First-principles data

| compound | symmetry | system | functional | result |
|---|---|---|---|---|
| Sr$_{3}$GaNbO$_{7}$ | No. 107 | - | DFT (PBEsol) | lattice constant a 3.923 Å; lattice constant c 20.86 Å; density 5.560 g/cm³; mean distance to the nearest neighbour 2.083 Å |
| Cu$_{4}$Ag$_{2}$GaSn | No. 38 | biaxially strained by -2% in the (010) plane | r2SCAN meta-GGA | lattice constant a 4.198 Å; lattice constant b 6.436 Å; lattice constant c 8.700 Å; density 9.302 g/cm³; mean distance to the nearest neighbour 2.591 Å; shortest distance from Ag to its first shell of neighbours 2.593 Å |
| ordered Hf$_{0.8}$Zr$_{0.2}$N | No. 166 | biaxially strained by -0.5% in the (0001) plane | DFT (PBEsol) | lattice constant a 3.168 Å; lattice constant c 39.20 Å; density 12.80 g/cm³; mean distance to the nearest neighbour 2.236 Å; shortest distance from N to its first shell of neighbours 2.214 Å; longest distance from N to its first shell of neighbours 2.288 Å |
| RbNdCoSe$_{3}$ | No. 63 | - | DFT (PBE) | lattice constant a 4.202 Å; lattice constant b 15.54 Å; lattice constant c 11.24 Å |
| CoTe$_{2}$ (cobalt ditelluride) | - | sheet | DFT (PBE) | lattice constant a 3.624 Å; mean distance to the nearest neighbour 2.549 Å; height between the outermost atoms 2.912 Å; shortest distance from Te to its first shell of neighbours 2.549 Å; longest distance from Te to its first shell of neighbours 2.549 Å |
| Sr2Ta2O7 | Fd-3m | - | DFT (PBE) | lattice constant a 10.74 Å; density 6.966 g/cm³; mean distance to the nearest neighbour 2.096 Å |
| Hf$_{4}$ZrCN$_{4}$ | No. 44 | biaxially strained by -1.6% in the (001) plane | r2SCAN meta-GGA | lattice constant a 3.170 Å; lattice constant b 4.477 Å; lattice constant c 16.27 Å; density 12.56 g/cm³; mean distance to the nearest neighbour 2.234 Å; shortest distance from C to its first shell of neighbours 2.229 Å |
| Sm$_{4}$FeIn | No. 216 | - | DFT (PBE) | lattice constant a 13.72 Å |
| Al3B5N8 | P3m1 | - | PBE+D3(BJ) | lattice constant a 2.619 Å; lattice constant c 26.22 Å; density 2.634 g/cm³; mean distance to the nearest neighbour 1.634 Å |
| ordered In$_{0.25}$Al$_{0.75}$Sb | No. 38 | uniaxial strain ε = +2% along [001] | DFT (PBE) | lattice constant a 4.448 Å; lattice constant b 8.902 Å; lattice constant c 12.89 Å; density 4.442 g/cm³; mean distance to the nearest neighbour 2.722 Å; shortest distance from Sb to its first shell of neighbours 2.686 Å |
| InGaAl2O6 | R3, #146 | (0001)-plane biaxial strain: +2.4% | DFT (PBE) | lattice constant a 5.174 Å; lattice constant c 13.52 Å; density 5.315 g/cm³; mean distance to the nearest neighbour 1.959 Å; shortest distance from Al to its first shell of neighbours 1.910 Å; longest distance from Al to its first shell of neighbours 2.042 Å |
| SrCaNi$_{4}$As$_{4}$ | No. 12 | uniaxial strain ε = +1% along [100] | DFT (PBEsol) | lattice constant a 10.87 Å; lattice constant b 4.073 Å; lattice constant c 8.155 Å; density 6.595 g/cm³; mean distance to the nearest neighbour 2.498 Å; shortest distance from As to its first shell of neighbours 2.323 Å |